We ran SevenNet-l3i5 (machine-learned potential) on the lanthanum lutetium gold oxide LaLuAu₂O₆ (space group R32) (remark: without LO-TO splitting) and found that its highest zone-center phonon is 488 cm⁻¹.
We ran MACE-MPA-0 (machine-learned potential) on NaLi2LuP2 (space group P-3m1) and found that its elastic constant C44 is 46.13 GPa, its Poisson's ratio (Hill average) is 0.184, its longitudinal speed of sound in a polycrystal is 5.115 km/s, its transverse speed of sound in a polycrystal is 3.184 km/s and its elastic Debye temperature is 402.1 K.